DFT results

PBEsol on rescaled r2SCAN geometries run on AuAl2 (Fm-3m), Br trapped at a vacancy of Au (remark: not checked against measurements; the lowest interstitial has a host atom off its site, which may take a high barrier to reach; in the undisturbed crystal it would dissolve less, bind to vacancies much more strongly and perhaps move faster) finished: log10 of the vacancy concentration per host atom required to trap 50% of the Br at 100 °C = -39.1, log10 of the vacancy concentration per host atom required to trap 50% of the Br at 400 °C = -21.8, log10 of the vacancy concentration per host atom required to trap 50% of the Br at 800 °C = -13.8
harmonic transition-state theory on RPBE//rev-vdW-DF2 run on Al(CH3)3* → Al(CH3)2* + CH3* on the Al/Ni-terminated NiAl(110) surface with 1.2 iPr-dad nm⁻² preadsorbed, 1.64 nm² cell, iPr-dad: 1,4-diisopropyl-1,4-diazabutadiene finished: log10 k_b (s⁻¹ per site, unit coverages) at 300 °C = 10.2, base-10 logarithm of the reaction probability per incident gas molecule at 300 °C, if not blocked by the layer = -11.8
r2SCAN-D4/SMD//B3LYP-D4 run on Si-C bond-breaking step in the aqueous etch of Si(OSiH3)2(OH)-CH3 (low-k organosilicate glass cluster model) by two HF, associative reaction path, 1 M etchant as a preformed complex, 3 added explicit waters (remark: this method missed its lab check; the change with temperature is unreliable) finished: log10 of the pseudo-first-order Eyring rate constant per bond in s⁻¹ at 80 °C and 1 mol/L preassociated etchant = -12.0
r²SCAN run on InAlP2 (P-4m2) at a substitutional Zn doping level of 1.4×10²¹/cm³ (12.5% of Al positions), ordered alloy, periodic dopants in charge state q = 0, undoped lattice parameters from r2SCAN, w/o SOC (remark: not checked against measurements) finished: depth of the Fermi level below the VBM (pristine host, same hole density, compensating jellium) = 0.293 eV
r2SCAN on HSE06 geometries run on wurtzite GaN (P6_3mc), lithium–silicon defect pair (Li_Ga–Si_Ga), charge +1, spin 1, about C1 symmetry, nucleus: Si with 4 N at 1.73 to 1.80 Å, part of the defect, 3.87 Å from the atom with the most spin finished: ∫(ρ↑ − ρ↓) dV over the atom's Voronoi cell = -0.001 electrons
r2SCAN with semicore states run on amorphous Ga2O3, O atom (bonded to 3 Ga at 1.84 to 1.89 Å) (the highest in coupling of 4 such), defect-free, quenched sample 5 (remark: such values missed their lab check; a learned potential made the glass) finished: electric quadrupole coupling constant C_Q of the O-17 nucleus = 6.06 MHz
PBEsol ΔSCF on r2SCAN+rVV10 geometries run on bare β-Si3N4(10-10), Cl atom (bonded to B) of intact adsorbed BCl3, coverage 0.76 per nm² (remark: not checked against measurements; at best metastable, as a reacted form is lower; a bond of the surface opens) finished: E_B(Cl 2p3/2) − E_B(Cl 2p3/2, Cl bonded to B in BCl3 gas) = -0.52 eV
rev-vdW-DF2 run on reaction Hf(NH2)CpCl3* → HfCp(NH)Cl3* + H* on Hf/N-terminated HfN(100) (remark: this method missed its lab check) finished: activation energy (E_a) relative to the adsorbed reactant state = 1.00 eV